Computed values

We ran DFT-HSE06 on C<sub>O</sub>–Hf<sub>Zr</sub> in monoclinic ZrO<sub>2</sub> (+3 charge state, spin-1/2, at the O site with 3 Zr neighbors at an average distance of 2.09 Å, near-C1 symmetry) and found that its net spin on all the C atoms is 0.52 electrons, its net spin on all the Hf atoms is 0.05 electrons, its net spin on all the O atoms is 0.29 electrons and its net spin on all the Zr atoms is 0.14 electrons.

When the band of the Ir-H stretch of IrH bonded to 9 Ir (one mode per cell) at the reacting site before the step Et* + H* → C2H6 (earlier: C2H6 dissociates at a bond to H) on Ir(111) (clean) (1.0 nm² supercell) is calculated with rev-vdW-DF2 (remark: not checked against measurements), the infrared intensity (per cell, field normal to the surface) is 0.6 km/mol.

When B migration by the interstitial mechanism in ZrSi2 [Cmcm] (at rest B takes a site of Si and pushes that atom out, in the slowest direction, along [010]) is calculated with RPBE + harmonic transition-state theory on rescaled r²SCAN geometries and vibrations (remark: not checked against measurements; one saddle of the network is mostly a move of host atoms, with an assumed prefactor; an unconverged hop may be higher; most of the impurity would be trapped at vacancies, so a measured diffusivity would be lower), the log10 of the diffusivity in m²/s (100 °C) is -21.0, the log10 of the diffusivity in m²/s (400 °C) is -14.3, the log10 of the diffusivity in m²/s (800 °C) is -11.3, the activation energy of diffusion (Arrhenius slope at 400 °C) is 1.09 eV and the log10 of the diffusion prefactor D0 in m²/s (400 °C) is -6.1.

We ran r²SCAN+rVV10 on an F atom (bonded to W) of intact adsorbed WF6 on bare, distorted (100) surface of cubic TaN (adsorbed at an areal density of 0.65/nm²) (remark: the thin slab distorts; the surface is metastable, as it has a lower form; a lower magnetic state wasn't used; a bond of the surface opens) and found that its bond length F-W is 1.91 Å and its height above the adsorbate-free surface's top heavy atom is 3.5 Å.

When SiH<sub>2</sub>I<sub>2</sub>(ads) → SiHI<sub>2</sub>(ads) + H(ads) on Si-terminated IrSi(011), axes b < a < c, at an Si precoverage of 7.6 nm⁻² (1.57 nm² surface supercell) is calculated with RPBE//rev-vdW-DF2 (remark: the reactant is unbound in this method, so this means little), the activation barrier from the adsorbed reactant is 0.29 eV.

We ran rev-vdW-DF2 on the band of the antisymmetric C-H stretch of CH3 bonded to C (2 modes per cell) at the reacting site before the step O-H* + O-Si(nPr)Cl2* → (O)2Si(nPr)Cl* + HCl (earlier: Si(nPr)Cl3 binds at O-H and loses Cl as HCl) on amorphous SiO<sub>2</sub> with 4.1 OH/nm² (1.5 nm² supercell) (remark: such values missed their lab check in r2SCAN+rVV10; one small patch, and a learned potential made the glass) and found that its harmonic wavenumber (intensity-weighted mean) is 3012 cm-1.

We ran rev-vdW-DF2 on the reaction MoCp(CO)2(NO)(g) + 7/2 O3(g) → Mo(s) + 4 CO2(g) + 3 CO(g) + 1/2 N2(g) + 5/2 H2O(g) (remark: this method missed its lab check, putting depositions too far uphill) and found that its electronic reaction energy is -24.80 eV, its reaction free energy with each gas at 1 bar (200 °C) is -28.58 eV, its reaction free energy with each gas at 1 bar (300 °C) is -29.35 eV and its reaction free energy with each gas at 1 bar (400 °C) is -30.12 eV.

We ran CCSD(T) with measured sublimation enthalpies and rev-vdW-DF2's formation energy of the solid on the reaction Ni(tmeda)Cl2(g) + 5/3 Al(CH3)3(g) → NiAl(s) + 2/3 AlCl3(g) + tmeda(g) + 5/2 C2H4(g) + 5/2 H2(g) (tmeda: tetramethylethylenediamine) and found that its reaction enthalpy at 298 K is 0.41 eV.